Simulation summary

W2Mo2Te7Se in Pm was studied in r2SCAN+rVV10 (remark: doubtful: two programs disagree under rVV10), where its hole mass (harmonic mean over directions) equals 1.431 m_e.
Within GGA-PBEsol, MgCd4S2Se3 in R3m, #160 is found to have a hole mass (harmonic mean over directions) of 0.250 m_e, a shear modulus (Hill average) of 16.15 GPa, a Young's modulus (Hill average) of 44.06 GPa, an elastic constant C11 of 80.98 GPa and an elastic constant C12 of 43.09 GPa.
Within GGA-PBEsol, BaAuSi2P3 in P21/m is found to have a hole mass (harmonic mean over directions) of 0.431 m_e, a shear modulus (Hill average) of 22.49 GPa, a Young's modulus (Hill average) of 57.40 GPa, a Poisson's ratio (Hill average) of 0.276 and a longitudinal speed of sound in a polycrystal of 3.780 km/s.
BeSiBiSb in Cc, #9 was studied in r²SCAN, where its hole mass (harmonic mean over directions) equals 0.170 m_e, its highest zone-centre vibration of the computed cell equals 494.4 cm⁻¹ and its energy of mixing from BeSiSb2 and BeSiBi2 in the I-42d structure equals 0.801 meV/atom.
Within r²SCAN, BaVF6 in R-3m, #166 (remark: doubtful) is found to have a hole mass (harmonic mean over directions) of 8.398 m_e and a largest spin moment on one atom of 0.840 μB.
Within r2SCAN+SOC, Ag2CdThTe4 in P2/m is found to have a hole mass (harmonic mean over directions) of 0.382 m_e.
Within r2SCAN+D3(BJ), In2Al2SSe3 in Cm is found to have a hole mass (harmonic mean over directions) of 0.418 m_e and a highest zone-centre vibration of the computed cell of 387.6 cm⁻¹.
Within DFT-LDA, ScInN2 in P4/nmm, #129 is found to have a hole mass (harmonic mean over directions) of 0.495 m_e.